First-principles data

InGaZnO4 (amorphous), O atom (of a hydroxyl; neighbours Zn at 1.99 Å (which has 4 O), Zn at 2.04 Å (6 O), In at 2.15 Å (6 O); H at 1.007 Å; 1.01 Å from the defect) at interstitial H (charge +1; as a hydroxyl; nearest metals Zn at 2.3 Å, Zn at 2.3 Å, Zn at 2.6 Å, Zn at 2.6 Å and In at 2.8 Å)
functional: HSE06 on r2SCAN geometries
remark: such values missed their lab check; a learned potential made the glass
¹⁷O quadrupolar coupling constant C_Q: -4.35 MHz
EFG asymmetry parameter η: 0.29